[PBEsol] YIrAsO in P4/nmm, Rh substituting for Ir, 1 in 8: N(E) within ~0.4 eV of E_F = 0.318 states/eV per atom
[r2SCAN] TiNb3C3(11-20) in R3m, 4.6 Å film: E_vac − E_F = 3.58 eV
[rev-vdW-DF2] aluminium telluride (Al2Te3) in Cc, (010)-oriented surface, 6.3 Å film (remark: doubtful: it includes the strain energy of another functional's geometry): γ_surf = 0.42 J/m²
[HSE12s] PtCu2(11-20) in P-3m1, 8.0 Å film: N(E) within ~0.2 eV of E_F = 0.384 states/eV per atom
[PBEsol] trirutile-type nickel tantalate(100), 9.5 Å film: γ_surf = 1.25 J/m²
[HSEsol] CoNi2Cu2 in P-3m1, palladium-for-cobalt substitution, 1 in 7 (remark: doubtful: the cells may be in different spin or electronic states, so their differences needn't come from the stated change): N(E) within ~0.4 eV of E_F = 0.275 states/eV per atom, spin polarisation near the Fermi level = -24.15 %, total spin moment per cell = 24.02 μ_B, maximum local spin moment = 2.160 μ_B
[r2SCAN] Na2MnSnSe4 in P-4, neutral sodium vacancy (site 1 of 2), 32-atom cell: total spin moment per cell = 1 μ_B, maximum local spin moment = 4.444 μ_B
[HSE06] MgCdZnS3(100) in Imm2, 7.9 Å film: ionisation energy = 6.72 eV
[evGW0@r2SCAN] BaAl4O7 in Pmn2_1, gallium-for-aluminum substitution (site 2 of 2), 6.25% Ga: theoretical max. energy gap near E_F = 7.032 eV, theoretical HOMO-LUMO energy gap ΔE_HL = 7.032 eV
[PBEsol] MnPt2Ni9(0001) in P-3m1, 12.4 Å film: γ_surf = 1.97 J/m²
[r2SCAN] LaPt3Al2 in P6/mmm, Pb substituting for Al, 1 in 12: substitutional energy = 2.60 eV
[vdW-DF2] barium iridate (BaIrO3) in C2/c, lanthanum-for-barium substitution (10-fold site), 1 in 6: N(E) within ~0.4 eV of E_F = 0.585 states/eV per atom
[r2SCAN+D3(BJ)] HfZrSSe3 in P2/m: lattice parameter along the a axis = 6.480 Å, lattice parameter b = 3.741 Å, c = 12.24 Å
[r2SCAN] ordered GeS0.5Se0.25Te0.25 in R3m: theoretical max. energy gap near E_F = 0.457 eV, theoretical HOMO-LUMO energy gap ΔE_HL = 0.457 eV
[HSE06] CaBi(110) in P4/mmm, 10.5 Å film (remark: doubtful: it includes the strain energy of another functional's geometry): γ_surf = 0.40 J/m²
[PBEsol] Ti3Ga2N(001) in P4_132, 6.8 Å film: E_vac − E_F = 3.78 eV
[HSE06] BaPdAgZn(11-20) in R3m, 4.5 Å film: N(E) within ~0.2 eV of E_F = 0.394 states/eV per atom
[r2SCAN] RhIn2(111) in Fm-3m, 10.9 Å film: γ_surf = 0.90 J/m²
[r2SCAN+SOC] TiV2WN2 in Imm2: ΔE_f = -0.88 eV per atom
[r2SCAN] V5GaAl2, film, in (100) orientation,, about 9 Å thick ({110} on the underlying tetragonal axes): N(E) within ~0.2 eV of E_F = 0.797 states/eV per atom
[PBEsol] Nb2Mo3Se10, Fe substituting for Nb (site 2 of 2) in a sheet, 1 in 4: lattice parameter along the a axis = 3.293 Å, lattice parameter b = 14.36 Å, vertical distance between the top and bottom atoms = 3.434 Å, avg. dopant–NN distance (6 neighbors) = 2.411 Å, areal strain based on area per atom = -2.108 %
[r2SCAN] La8Sb4AsS3 in C2/m: ΔE_f = -1.88 eV per atom
[PBEsol] Ti2SiAsTe2, neutral Si vacancy in a sheet, 24-atom cell: N(E) within ~0.4 eV of E_F = 0.497 states/eV per atom
[r2SCAN-L] PtAg4Cu3 in Pmmm: N(E) within ~0.4 eV of E_F = 0.271 states/eV per atom